DFT results

manganese iron telluride (MnFeTe₂) in P3̄m1, (112̄0) surface plane, 4.1 Å slab
functional: GGA-PBE
γ_surf: 0.32 J m⁻²

GaAl₂PAs₂(100) in I4̄m2, 8.0 Å slab
functional: HSE06@PBE
calculated min. direct gap: 2.303 eV